## free-standing (001) slab of polar orthorhombic (Pca21) Hf0.5Zr0.5O2 with 6 cation layers, polar axis ∥ c, alternating Hf/Zr planes, 2 HCl added per face per 26 Å², +/− faces from as-cut P
r2SCAN+rVV10 results
remark: not checked against measurements; the film left that phase as it relaxed, and what it became depends on the search
mean bond length of Cl bound to 1 cation (at the polarization's positive face): 2.40 Å
mean Bader charge of Cl bound to 1 cation (at the polarization's positive face): -0.63 e
avg. O bond length (O CN = 4, positive polar face): 2.17 Å
average q_Bader of O bound to 4 cations (P+ face): -1.34 e
mean bond length ⟨d⟩ between OH and its 2 cation neighbours on the face with positive bound charge: 2.17 Å
average Bader charge of OH coordinated to 2 cations on the positively polarized surface: -0.67 e

## a free-standing (-101) film of 8 cation layers cut from monoclinic (P21/c) ZrO2, with 3 HCl taken up on each face per 35 Å² cell
r2SCAN+rVV10 results
remark: not checked against measurements
mean bond distance for surface chlorine with 1 nearest-neighbour cation: 2.52 Å
average net Bader charge of Cl with 1 cation neighbor at the surface: -0.65 e
⟨d_M–Cl⟩ for surface μ_2-Cl: 2.58 Å
average q_Bader of surface Cl bound to 2 cations: -0.67 e
⟨d_M–O⟩ for surface μ_3-O: 2.08 Å
average q_Bader of surface O bound to 3 cations: -1.29 e

## free-standing (110) slab of polar orthorhombic (Pca21) HfO2 with 8 cation layers, P ∥ c, 3 HCl(ads) per face, 36 Å² cell
r2SCAN+rVV10 results
remark: not checked against measurements; some molecules are loosely bound and turn easily; sensitive to the arrangement of H
mean bond length of Cl bound to 1 cation (at the face with the higher vacuum level): 2.52 Å
mean Bader charge of Cl bound to 1 cation (at the face with the higher vacuum level): -0.66 e
mean bond distance from Cl to its 2 nearest-neighbor cations at the surface where the vacuum level is higher: 2.58 Å
mean Bader charge on Cl atoms coordinated to 2 cations on the higher-vacuum-level face: -0.68 e
mean bond distance from O to its 3 nearest-neighbor cations at the surface where the vacuum level is higher: 2.07 Å
mean Bader charge on O atoms coordinated to 3 cations on the higher-vacuum-level face: -1.29 e